clean Si(001)-(2×1) surface, gain peak (mostly the Si-H stretch of SiH bonded to three Si) in the infrared difference spectrum (after less before, reacting groups only, field normal to the surface, 20 cm-1 line width) of the step SnH4(g) → SnH3* + H* (at the two atoms of one dimer (bare Si and bare Si)), 2.4 nm² supercell by r2SCAN+rVV10 (remark: not checked against measurements; this method's intensities are noisy on Si and Ge, and weak ones by twofold or more; the product may have lower forms) → per-cell gain in infrared absorption intensity, given as that of one equally tall line 11 km/mol
SiO₂ (amorphous, surface OH: 4.1 nm⁻²), gain peak (mostly the O-H stretch of OH bonded to Si) in the infrared difference spectrum (after less before, reacting groups only, field normal to the surface, 20 cm-1 line width) of the step O-H* + O-MoCl4* → (O)2MoCl3* + HCl (earlier: MoCl5 binds at O-H and loses Cl as HCl), 1.5 nm² supercell by r2SCAN+rVV10 (remark: not checked against measurements; one small patch, and a learned potential made the glass; the product may have lower forms) → per-cell gain in infrared absorption intensity, given as that of one equally tall line 19 km/mol